Calculated properties

compound & space group & system & theory & remark & top optical phonon [cm⁻¹] \\
\hline
Cs2SnF6 & Fm-3m & - & r2SCAN & without LO-TO splitting & 559 \\
Ir$_{3}$TiY$_{2}$ & P4/mmm & - & PBEsol & without LO-TO splitting & 287 \\
NbZr$_{2}$Sb & Ama2 & - & PET-OMAD-S (machine-learned potential) & without LO-TO splitting & 234 \\
La$_{4}$SbP$_{2}$Te & P2/m & - & HSE06 & without LO-TO splitting & 250 \\
Rb$_{2}$TeO$_{4}$ & I4/mmm & - & r2SCAN & without LO-TO splitting & 737 \\
Rh7Au & Fm-3m & - & GFN1-xTB (tight binding) & without LO-TO splitting & 210 \\
Ta$_{2}$NaKO$_{6}$ & Amm2 & external pressure of 5 GPa & PBEsol & without LO-TO splitting & 911 \\
AlAuV$_{4}$Si$_{2}$ & P$\bar{6}$m2 & - & HSE06 & without LO-TO splitting & 484 \\
SiSn & P63mc & - & vdW-DF-cx & without LO-TO splitting & 343 \\
Hg$_{6}$SSe$_{2}$Te$_{3}$ & Pmm2 & - & PBEsol & without LO-TO splitting & 236 \\
Sr$_{4}$Se$_{3}$ & R$\bar{3}$m & - & r2SCAN & without LO-TO splitting & 175 \\
MoWO$_{5}$ & Pmma & - & PET-MAD-S 1.6 (machine-learned potential) & without LO-TO splitting & 700 \\
orthorhombic ZnSrBaP2 & Cmc21, #36 & - & SevenNet-l3i5 (machine-learned potential) & without LO-TO splitting & 253 \\
Ni$_{3}$Ba$_{2}$O$_{5}$ & Cmmm & - & PET-OMat-S (machine-learned potential) & doubtful: it relaxed to a cell whose proportions differ from the given one's by over 8%; without LO-TO splitting & 604 \\
Zr4PSe5 & C2/m & - & PBEsol & without LO-TO splitting & 397 \\
orthorhombic ordered CaSe0.1S0.1Te0.8 & C222, #21 & - & PET-OMat-S (machine-learned potential) & doubtful: it relaxed to a cell whose proportions differ from the given one's by over 8%; without LO-TO splitting & 289 \\